| Compound | Symmetry | Method | Average volume per atom [Å³/atom] |
|---|---|---|---|
| SrRhCd | P21/c | DFT (r2SCAN) | 24.3 |